Simulation summary

compound	symmetry	case	functional	remark	workfunction [eV]
(0001)-oriented rhombohedral Al2CoFe4 surface	R-3m, no. 166	17.3 Å film	HSE06	doubtful	3.96
(10-11)-oriented hexagonal C8La surface	P6/mmm, no. 191	12.7 Å film	LDA	-	2.39